Calculated properties

Calculations on C16H15F3N2S in P-1 with r²SCAN+rVV10 yield an energy above hull of 226 meV/atom, a cohesive energy of 4.93 eV/atom and a density of 1.52 g/cm³.
With r²SCAN, we obtain for HfW3Fe8 in P3m1 a states at Fermi level with spin-orbit coupling of 0.84 per eV per atom and a cohesive energy with spin-orbit coupling of 5.40 eV/atom.